Simulation summary

We ran HSE on Ba₂NiPdO₆ [P3̄m1] (remark: doubtful: it includes the strain energy of another functional's geometry) and found that its formation energy referenced to the P63/mmc phases of BaNiO₃ and BaPdO₃ is 1.218 meV per atom.